| crystal | symmetry | theory | remark | formation energy per atom [eV per atom] |
|---|---|---|---|---|
| HfVNbN3 | I4mm | GGA-PBEsol | not the ground state; doubtful | -1.44 |
| TaCo2Al | P4/mmm | MACE-MPA-0 (machine-learned potential) | doubtful: it relaxed to a cell whose proportions differ from the given one's by over 8% | -0.40 |
| LaAuGe | P63mc | GGA-PBE | - | -0.89 |
| BaAgTeF | P4/nmm | DFT-LDA | - | -2.05 |
| AuCu3-type LuPt3 | - | GGA-PBEsol | - | -1.03 |
| HfWC | P3m1 | PET-MAD-S 1.6 (machine-learned potential) | - | -0.49 |
| TiWN | P3m1 | GGA-PBEsol | - | -0.91 |
| InAl2N3 | P3m1 | DFT-LDA | - | -1.13 |
| HfTa3Al2C2 | P3m1 | GGA-PBE | - | -0.62 |
| ordered In0.25Sc0.25Al0.5N | I-4 | GGA-PBEsol | - | -1.15 |
| TaWTi2 | F-43m | r²SCAN | doubtful | -0.01 |
| AlB2N2P | I-4m2 | GGA-PBEsol | - | -0.68 |
| ordered Sc0.5In0.5N | P4/mmm | GGA-PBE | - | -0.72 |
| Zr2TaSbN4 | P-6m2 | r²SCAN | - | -0.96 |
| LaInGe | P63/mmc | GGA-PBE | - | -0.55 |
| ordered HgTe0.75S0.25 | P-43m | r²SCAN | - | -0.17 |